Simulation summary

We ran DFT (PBE) on Fe7Ge4 (space group P-6m2) (+1% biaxial strain in the (11-20) plane) and found that its calculated band gap is 0.00 eV. We ran SCAN on MnPtAgPb intermetallic (space group F-43m) and found that its N(E) within ~0.4 eV of EF is 0.339 states/eV per atom, its spin polarization around the Fermi energy is -13.26 % and its max. atomic spin moment ms is 4.196 Bohr magnetons.